We ran r²SCAN on Mn4 Nb2 Si5 (Ibam, #72) and found that its average volume per atom is 13.2 Å3/atom.
When Ga2 La1 Ni3 (P6/mmm, #191) is calculated with r²SCAN, the average volume per atom is 15.5 Å3/atom.
We ran r²SCAN on F8 Ir1 K3 (I4/mmm, #139) and found that its average volume per atom is 15.7 Å3/atom.
We ran r²SCAN on Cu1 N1 Ni2 Rh1 (P4/mmm, #123) and found that its average volume per atom is 11.0 Å3/atom.
When H5 Li2 Na1 Ru1 (Immm, #71) is calculated with r²SCAN, the average volume per atom is 9.1 Å3/atom.
We ran r²SCAN on Al2 Hf3 In1 Ni1 Rh2 (Amm2, #38) and found that its average volume per atom is 16.9 Å3/atom.
When Cu3 Sr3 Zn2 (Cmcm, #63) is calculated with r²SCAN, the average volume per atom is 24.9 Å3/atom.
When Cu1 Pu2 Rb1 Se4 (Cmcm, #63) is calculated with r2SCAN+rVV10, the average volume per atom is 27.1 Å3/atom.
We ran r2SCAN+rVV10 on K2 Li1 P1 Se4 (Fddd, #70) and found that its average volume per atom is 29.0 Å3/atom.
We ran r²SCAN on In1 Se8 V4 (F-43m, #216) and found that its average volume per atom is 22.3 Å3/atom.
When Al1 Ba5 I5 (C2/m, #12) is calculated with r2SCAN+rVV10, the average volume per atom is 47.5 Å3/atom.
We ran r²SCAN on NbNi12Sn3 (P4/mmm) and found that its average volume per atom is 12.4 Å3/atom.